First-principles data

We ran r²SCAN+rVV10 with HSE06 band edges on a ScGe(010) contact to CaGe2O5(100) (remark: this method failed a lab check: a barrier's change between two metals on one substrate) and found that its electron barrier is 0.35 eV and its hole barrier is 4.32 eV.
We ran HSE06 + spin-orbit coupling on the ZnS0.1875Se0.8125/Ge interface grown on GaAs(110) (remark: this method failed a lab check: barrier for electrons) and found that its electron barrier from the first layer into the second is -0.026 eV.
We ran HSE06 + spin-orbit coupling on the AlP/Si0.03125Ge0.96875 interface grown on ZnS0.5Se0.5(110) (remark: this method failed a lab check: barrier for electrons) and found that its electron barrier from the first layer into the second is 0.252 eV.
When cubic CdSe(100) grown on Cu2HgSiTe4(001) is calculated with r²SCAN+rVV10, the work of separation is 0.86 J/m², the shortest distance across is 2.39 Å and the interface dipole is 0.54 eV.